First-principles data

Crystal	Symmetry	System	Theory	Result
Pb2HfTiO6	R3m	+1.5% biaxial strain in the (11-20) plane, other dimensions held	GLLB-SC	electron effective mass 1.49 m_e
ordered LuGa0.5Al0.5O3	R3	-	PBEsol+U	electron effective mass 0.36 m_e
PtNi3Si4	Pm	-1% biaxial strain in the (001) plane	PBEsol	longest distance from Pt to its first shell of neighbours 2.761 Å; strain normal to the (001) plane 1.033 %
tungsten diselenide	-	atomically thin sheet	r²SCAN	electron affinity 3.68 eV